GGA-PBEsol run on NaAu3VTe4 in P-43m finished: electronic density of states near the Fermi level (within about 0.2 eV) = 0.420 states/eV per atom, degree of spin polarisation around EF = 99.84 %, largest local magnetic moment (spin contribution) = 1.234 μ_B
HSE run on HfTaSnS6 in Cm finished: theoretical VBM–CBM gap = 0.00 eV